With DFT-PBEsol, we obtain for rhombohedral BiAlO3 (R3c, No. 161) (+2.4% strain along [11-20], no Poisson relaxation) (remark: doubtful) a directionally averaged hole effective mass (harmonic mean) of 1.665 m_0. Calculations on SnBr2 (Pnma) (+3% uniaxial strain along [001], other dimensions held) with rev-vdW-DF2 (remark: doubtful) yield a directionally averaged hole effective mass (harmonic mean) of 2.161 m_0. With mBJ, we obtain for wolframite InTaO4 (P2/c) (+1% biaxial strain in the (010) plane) a directionally averaged hole effective mass (harmonic mean) of 2.417 m_0. Calculations on Li3NbS2Se2 (Cmm2) (-0.8% biaxial strain in the (100) plane) with SCAN (remark: doubtful) yield a directionally averaged hole effective mass (harmonic mean) of 1.893 m_0. Calculations on cesium tantalum niobium nitride (Cs4TaNb3N8) (P-4, No. 81) with LAK yield a directionally averaged hole effective mass (harmonic mean) of 0.656 m_0 and a median of the optical transition energies of 5.280 eV. Calculations on LiHS (lithium hydrosulfide) (Pmc2_1, No. 26) with DFT-PBEsol yield a directionally averaged hole effective mass (harmonic mean) of 0.917 m_0. With DFT-r2SCAN, we obtain for β-magnesium pyrophosphate (C2/m, No. 12) (remark: doubtful) a directionally averaged hole effective mass (harmonic mean) of 2.206 m_0. With DFT-r2SCAN, we obtain for lanthanum lutetium vanadium oxide (LaLuV2O8) (I-4m2, No. 119) ((100) biaxial strain, ε = -0.8%) (remark: doubtful) a directionally averaged hole effective mass (harmonic mean) of 1.573 m_0. Calculations on barium tin telluride (Ba3SnTe4) (Pmm2, No. 25) with DFT-r2SCAN yield a directionally averaged hole effective mass (harmonic mean) of 0.561 m_0, a G_VRH of 15.61 GPa, an E_Hill of 39.84 GPa, a Poisson's ratio (Voigt–Reuss–Hill average) of 0.276 and a longitudinal sound velocity vl (polycrystalline) of 3.133 km/s. With DFT (LDA), we obtain for cesium thallium chloride (Cs2TlCl5) (I4mm, No. 107) (-1.5% uniaxial strain parallel to [110]) a directionally averaged hole effective mass (harmonic mean) of 1.595 m_0, an elastic strain energy of 0.363 meV atom⁻¹ and a uniaxial stress (tension positive) of -0.253 GPa. Calculations on barium zirconium titanium oxide (BaZrTi2O7) (C2, No. 5) with DFT-r2SCAN (remark: doubtful) yield a directionally averaged hole effective mass (harmonic mean) of 2.983 m_0. With DFT-PBEsol, we obtain for CsS3Br (R3m, No. 160) (at the lattice parameters of CsS3Cl) (remark: doubtful) a directionally averaged hole effective mass (harmonic mean) of 2.862 m_0. With rev-vdW-DF2, we obtain for HfSn2S5Se (Cm, No. 8) (under 0.5 GPa pressure) (remark: doubtful) a directionally averaged hole effective mass (harmonic mean) of 0.403 m_0. Calculations on GeHBr3 (P6_3, No. 173) with r2SCAN+D3(BJ) yield a directionally averaged hole effective mass (harmonic mean) of 2.219 m_0. Calculations on MgCdCoAs2O8 (P1) with DFT-PBEsol (remark: doubtful) yield a directionally averaged hole effective mass (harmonic mean) of 4.970 m_0. Calculations on PNbO4 (C2/c, No. 15) with DFT (LDA) yield a directionally averaged hole effective mass (harmonic mean) of 2.536 m_0. With DFT-PBEsol, we obtain for chalcopyrite magnesium silicon nitride ((001) biaxial strain, ε = -1.2%) a directionally averaged hole effective mass (harmonic mean) of 1.475 m_0, an elastic strain energy of 1.607 meV atom⁻¹ and an average in-plane stress (tensile positive) of -2.002 GPa. Calculations on gallium aluminum antimonide (Ga2AlSb3) (Cm, No. 8) with PBEsol+D3 (remark: doubtful: the gap is so narrow that the bands may be inverted) yield a directionally averaged hole effective mass (harmonic mean) of 0.051 m_0. Calculations on rubidium potassium copper carbide (RbKCu2C4) (P-4m2, No. 115) (under 2 GPa pressure) with DFT-r2SCAN (remark: doubtful) yield a directionally averaged hole effective mass (harmonic mean) of 4.247 m_0. Calculations on magnesium mercury zinc telluride (MgHg2Zn3Te6) (P3m1, No. 156) with HLE16 yield a directionally averaged hole effective mass (harmonic mean) of 0.338 m_0. Calculations on calcium tin fluoride (Ca3SnF2) (Cmcm, No. 63) (under 1.5 GPa pressure) with DFT-HSE06 (remark: doubtful) yield a directionally averaged hole effective mass (harmonic mean) of 0.562 m_0. With DFT-r2SCAN, we obtain for PbBr2 (lead bromide) (R-3m, No. 166) (remark: doubtful) a directionally averaged hole effective mass (harmonic mean) of 1.185 m_0. Calculations on InAlS2Se (Cmc2_1, No. 36) ((010) biaxial strain, ε = +1.5%) with rev-vdW-DF2 yield a directionally averaged hole effective mass (harmonic mean) of 0.790 m_0, an elastic strain energy of 3.605 meV atom⁻¹ and an average in-plane stress (tensile positive) of 1.664 GPa. With GLLB-SC, we obtain for Pb4H6Cl10Si4 (P-1, No. 2) (-3.6% strain along [100], no Poisson relaxation) (remark: doubtful) a directionally averaged hole effective mass (harmonic mean) of 6.027 m_0. Calculations on C16H8Te3 (P2_12_12_1, No. 19) with HSE06+D3(BJ) (remark: doubtful) yield a directionally averaged hole effective mass (harmonic mean) of 2.361 m_0. Calculations on PdSe2Br6 (P-1) with DFT (LDA) (remark: doubtful) yield a directionally averaged hole effective mass (harmonic mean) of 1.172 m_0. Calculations on tin cadmium zinc selenide (SnCd2ZnSe4) (P1, No. 1) with DFT-r2SCAN yield a directionally averaged hole effective mass (harmonic mean) of 0.728 m_0. Calculations on TiGeO4 (I41/amd) with SCAN+rVV10 (remark: doubtful) yield a directionally averaged hole effective mass (harmonic mean) of 1.376 m_0. Calculations on BeZn2Se2Te (P3m1, No. 156) ((10-10) biaxial strain, ε = +2.25%) with DFT-r2SCAN yield a directionally averaged hole effective mass (harmonic mean) of 0.329 m_0, an elastic strain energy of 8.435 meV atom⁻¹ and an average in-plane stress (tensile positive) of 2.631 GPa. Calculations on Sr2CuGaO3S (P4/nmm, No. 129) (+5.4% shear, axes [001] and [110]) with DFT-PBEsol yield a directionally averaged hole effective mass (harmonic mean) of 0.871 m_0, an elastic strain energy of 7.817 meV atom⁻¹ and a shear stress σs of 3.224 GPa. Calculations on hafnium tin oxide (Hf3SnO8) (R-3m, No. 166) (under 15 GPa pressure) with r2SCAN+rVV10 yield a directionally averaged hole effective mass (harmonic mean) of 0.881 m_0. Calculations on AlNF (C2/m, No. 12) (at the lattice parameters of InNF) with rVV10 yield a directionally averaged hole effective mass (harmonic mean) of 0.908 m_0.